Computed values

crystal; symmetry; system; method; max. site magnetic moment [μB]; algebraically smallest magnetic moment on any atom (largest moment defined as positive) [μB]; net magnetic moment per 11-atom cell (sum of atomic moments) [μB]
Co; Fm-3m, cubic; isolated 2.2 nm thick (111) slab, number of atomic layers N = 11; RPBE on rescaled PBEsol geometries; 1.76; 1.69; 18.81